ordered Ga0.25Al0.75Sb0.25P0.25As0.5 (#38) was studied in AM05, where its volume equals 24.0 Å3/atom. The (11-20) surface of Ge2SeTe (R3m) (6.1 Å film) was studied in HSE06 hybrid DFT, where its electron affinity (EA) equals 4.14 eV. Within HSE06 hybrid DFT, TiAuZnGa (Pmmm) is found to have an average DOS within approximately ±0.4 eV of the Fermi level of 0.446 states/eV per atom. Within r2SCAN meta-GGA, a (10-10) film of Fe3Al (about 9 Å thick ({10-10} on the underlying hexagonal axes), with Mn for the outermost Fe) is found to have a computed VBM–CBM gap of 0.00 eV. Within SevenNet-0 (machine-learned potential), AuSbO2 (#166) is found to have a volume of 18.0 Å3/atom. A Vac_Ba (q = 0) center in SnGa7Ba2 (#115) (30-atom cell, from the pure elements) was studied in HSE06 hybrid DFT (remark: doubtful: it includes the strain energy of another functional's geometry), where its defect formation enthalpy ΔH_f equals 3.04 eV. Within rVV10, ordered YGaI2.5Cl1.5 (#1) is found to have a B_0 of 13 GPa. A freestanding sheet of SiSbTe3 (#148) (4 layers) was studied in r2SCAN+rVV10, where its ionization potential equals 4.81 eV. PdSr2 (#140) was studied in GGA-PBEsol, where its average DOS within approximately ±0.2 eV of the Fermi level equals 0.520 states/eV per atom, its G_H equals 14.16 GPa, its Young's modulus (Voigt–Reuss–Hill average) equals 36.76 GPa, its C11 equals 61.74 GPa, its C12 equals 19.74 GPa and its C13 equals 18.85 GPa. Within GGA-PBEsol, a Ga_i (q = 0) center in Ga5InSb6 (#146) (24-atom cell, from the pure elements) (remark: doubtful) is found to have a defect formation enthalpy ΔH_f of 1.15 eV. Within vdW-DF-cx, HgTi2Cl4 (#12) is found to have a ΔE_f of -1.59 eV/atom. The (110) surface of WPt5Cu4 (P4/mmm) (5.9 Å film) was studied in r2SCAN meta-GGA, where its computed VBM–CBM gap equals 0.00 eV. Cu2AuAg7Mn (#8) was studied in vdW-DF2 (remark: doubtful: it includes the strain energy of another functional's geometry), where its E_mix (ref. MnAu8Cu2 and MnAg8Cu2, both C2/m) equals -15.07 meV per atom. A Be_Ge center (6-fold site) in spinel Ge3N4 (1 in 12) was studied in SevenNet-l3i5 (machine-learned potential), where its energy of substitution equals 0.71 eV. Within r2SCAN meta-GGA, an In_Pd (q = 0) center in InPd2RhSc4 (#166) (32-atom cell) is found to have an average DOS within approximately ±0.4 eV of the Fermi level of 0.594 states/eV per atom. Within GGA-PBEsol, Sc4PTeS2 (#74) is found to have a volume of 19.5 Å3/atom. The (110) surface of WIr3Co2 (C2/m) (10.1 Å film) was studied in SevenNet-l3i5 (machine-learned potential), where its surface formation energy equals 3.05 J/m^2. Within vdW-DF-cx, ordered PtTe0.125Se0.875 (#160) (remark: doubtful: it includes the strain energy of another functional's geometry) is found to have a ΔE_f of -0.15 eV/atom. Ge substituting for Bi (6-fold site) in laitakarite (Bi4Se3) (R-3m) (1 in 16) was studied in r2SCAN+D3(BJ), where its energy of substitution equals 0.51 eV. Within BEEF-vdW, Al5Ru6Ta (#12) is found to have an average DOS within approximately ±0.4 eV of the Fermi level of 0.655 states/eV per atom. A Vac_Ni (q = 0) center (site 3 of 3) in SnNi7 (#187) (24-atom cell) was studied in r2SCAN meta-GGA, where its mean outward displacement of first-shell atoms from the defect site equals -0.009 Å and its maximum atomic displacement in the host lattice equals 0.174 Å. Within BLYP, a (001) slab of LaAs2 (#14) (20.3 Å film) is found to have an electron affinity (EA) of 3.05 eV. Within GGA-PBEsol, ordered Ba0.25Sr0.25Ca0.5AuIn (#12) is found to have a volume of 25.6 Å3/atom. A (110)-cut slab of ZnAgTe2 (about 9 Å thick, with S for the outermost Te) was studied in SOGGA (remark: doubtful: the cells may differ in a second way, such as a distortion that only some of them made, so their differences needn't come from the stated change), where its average DOS within approximately ±0.2 eV of the Fermi level equals 0.568 states/eV per atom. Within GGA-PBEsol, Nb2SrO6 (#162) is found to have a C44 of 37.59 GPa, a highest Gamma-point phonon wavenumber of the calculated cell of 729.5 cm^-1, a Hill-averaged Poisson ratio of 0.315, a polycrystalline longitudinal elastic wave velocity v_l of 5.732 km/s, a v_t (polycrystal) of 2.978 km/s and a Θ_D (elastic) of 409.5 K. Within GGA-PBEsol, a (11-20) slab of CdPb3S2Se2 (#166) (4.2 Å film) is found to have an ionization potential of 5.00 eV. Within optB88-vdW, Zr2TiN (#12) is found to have an average DOS within approximately ±0.4 eV of the Fermi level of 0.790 states/eV per atom. Within rev-vdW-DF2, Ga substituting for Zn in Ca3Cu2Zn2Sb4 (P-3m1) (1 in 6) (remark: doubtful: it includes the strain energy of another functional's geometry) is found to have an energy of substitution of 0.56 eV. Within GGA-PBEsol, a (010) slab of ordered Ga0.4Al0.6As (#8) (6.0 Å film) is found to have a computed minimum direct band gap of 0.555 eV. Se substituting for Te (site 3 of 3) in ZrTe3 (P21/m) (1 in 24) was studied in HSE06+D3(BJ), where its energy of substitution equals -0.20 eV. Within HISS, a (100) slab of CdK2Cl4 (#12) (11.5 Å film) is found to have a computed minimum direct band gap of 5.963 eV. Within rVV10, an As_S center in GaSF (#58) (1 in 8) (remark: doubtful) is found to have a computed widest band gap in the vicinity of the Fermi level of 1.137 eV.